First-principles data

B2AsSb [R3m], neutral B_i, pure-element reservoirs, 28-atom supercell | PBE | formation enthalpy: 3.37 eV
Sb4SeTe5 [C2/m], (010) surface, 6.3 Å film | PBEsol | average nearest-neighbor distance: 2.877 angstrom | vertical distance between the film's topmost and bottommost nuclei: 4.314 angstrom | smallest interatomic separation: 2.735 angstrom
TaAs2 [C2/m], (100) surface, 12.3 Å film | rSCAN | work function Φ: 4.95 eV
Bi2Te2Se [R-3m], 2D sheet, 3L | PBE+D3(BJ) | cleaving energy: 0.45 J/m^2